Computed values

r2SCAN+rVV10 predicts that PH3/Ni(100), clean surface (intact molecule, surface coverage 1.04 nm^-2) (remark: at best metastable, as a reacted form is lower in r2SCAN+rVV10) has a shortest bond from adsorbate P to surface Ni of 2.10 angstrom and a largest-magnitude change in P-H bond length on adsorption (signed) of -0.004 angstrom.